Simulation summary

compound	symmetry	case	functional	remark	result
monoclinic ordered Mg0.75Zn0.125Hg0.125Se0.75Te0.25	Cm	-	DFT (r2SCAN)	-	hole mass (harmonic mean over directions) 0.362 m_e; energy of mixing from Mg3ZnSe3Te and Mg3HgSe3Te in the Pm structure 0.61 meV/atom
triclinic AuK2I2Br3	P1	-	vdW-DF-cx	-	hole mass (harmonic mean over directions) 0.299 m_e
tetragonal PdKCsH4	I-4m2	-	DFT (PBEsol)	doubtful	hole mass (harmonic mean over directions) 7.370 m_e
CuZnGaS3	Cm	-	DFT (PBEsol)	-	hole mass (harmonic mean over directions) 0.377 m_e; shear modulus (Hill average) 36.02 GPa; Young's modulus (Hill average) 94.50 GPa; highest zone-centre vibration of the computed cell 376.9 cm⁻¹; Poisson's ratio (Hill average) 0.312; longitudinal speed of sound in a polycrystal 5.479 km/s
A-lanthanum(III) oxide	-	-	DFT (r2SCAN)	doubtful	hole mass (harmonic mean over directions) 1.968 m_e
V2O5	P21/c	-	r²SCAN+D3(BJ)	doubtful	hole mass (harmonic mean over directions) 2.241 m_e
tetragonal BZrN2Cl	I-4m2	-	DFT (PBEsol)	-	hole mass (harmonic mean over directions) 1.056 m_e; shear modulus (Hill average) 34.09 GPa; Young's modulus (Hill average) 94.70 GPa; elastic constant C11 180.8 GPa; elastic constant C12 129.4 GPa
rhombohedral SnAl2HgO6	R-3	-	DFT (r2SCAN)	-	hole mass (harmonic mean over directions) 2.350 m_e; elastic constant C11 311.0 GPa; elastic constant C12 99.14 GPa; elastic constant C13 54.13 GPa; elastic constant C33 188.4 GPa; elastic constant C44 -1.55 GPa
rhombohedral ordered SrZn0.75Hg0.25O2	R-3m	-	DFT (LDA)	-	hole mass (harmonic mean over directions) 1.269 m_e
cubic ReSeTe	F-43m	-	DFT (r2SCAN)	doubtful: the gap is so narrow that the bands may be inverted	hole mass (harmonic mean over directions) 0.419 m_e
monoclinic LiH3SO	C2/m	-	rev-vdW-DF2	-	hole mass (harmonic mean over directions) 1.666 m_e
hexagonal ordered Cs0.5Rb0.5MnBr3	P-6m2	-	DFT (LDA)	not the ground state; doubtful	hole mass (harmonic mean over directions) 1.138 m_e
rhombohedral AlRbSbH	R3m	-	hybrid DFT (HSE06)	doubtful	hole mass (harmonic mean over directions) 0.277 m_e
WO2Cl2	Cc	sheet, 2 layers	r²SCAN+rVV10	doubtful	hole mass (harmonic mean over directions) 2.165 m_e
orthorhombic magnesium zirconate (MgZrO3)	Pnma	-	DFT (r2SCAN)	-	hole mass (harmonic mean over directions) 0.913 m_e
rhombohedral Al3LaS6	R3	-	OFR2	-	hole mass (harmonic mean over directions) 0.602 m_e
monoclinic ordered W0.5Mo0.5S0.5Se1.5	P2/m	isolated sheet, 1-layer slab	r²SCAN+D3(BJ)	-	hole mass (harmonic mean over directions) 0.509 m_e
triclinic ordered MgZr0.75Ti0.25O3	P-1	-	rSCAN	-	hole mass (harmonic mean over directions) 0.913 m_e
monoclinic N2SI2	P2_1/c	-	rev-vdW-DF2	doubtful	hole mass (harmonic mean over directions) 1.110 m_e
rhombohedral Y2CI2	R-3m	isolated sheet, 2 monolayers	r²SCAN+D3(BJ)	-	hole mass (harmonic mean over directions) 0.387 m_e
monoclinic ordered ZnS0.2Se0.4Te0.4	Cm	-	DFT (PBEsol)	doubtful	hole mass (harmonic mean over directions) 0.219 m_e
cubic ordered Sr0.5Ca0.5Y2O4	F-43m	-	LAK	-	hole mass (harmonic mean over directions) 1.674 m_e
monoclinic Al4CdSbP3Se	Pm	-	DFT (r2SCAN)	-	hole mass (harmonic mean over directions) 0.332 m_e
MoSeTe	P63mc	sheet, 1 layer	rev-vdW-DF2	-	hole mass (harmonic mean over directions) 0.852 m_e
orthorhombic PbSi2Ge2O9	Ama2	-	DFT (r2SCAN)	-	hole mass (harmonic mean over directions) 3.046 m_e
tetragonal ordered Na0.25Li0.75BeSb	I4mm	-	MGGAC	-	hole mass (harmonic mean over directions) 0.296 m_e
1T-platinum(IV) sulfide	-	-	rVV10	-	hole mass (harmonic mean over directions) 0.712 m_e
monoclinic PtSnS2Se2	C2/m	-	rSCAN	-	hole mass (harmonic mean over directions) 0.567 m_e; median energy of the optical transitions 3.724 eV
monoclinic ordered W0.5Mo0.5SeTe	C2/m	-	r²SCAN+D3(BJ)	-	hole mass (harmonic mean over directions) 1.083 m_e
tetragonal LaLiO2	P4/nmm	-	hybrid DFT (HSE06)	-	hole mass (harmonic mean over directions) 1.675 m_e
monoclinic Sb2WO6	C2/m	-	DFT (r2SCAN)	-	hole mass (harmonic mean over directions) 2.549 m_e
tetragonal W2SO5	P4mm	-	revTPSS	doubtful	hole mass (harmonic mean over directions) 1.318 m_e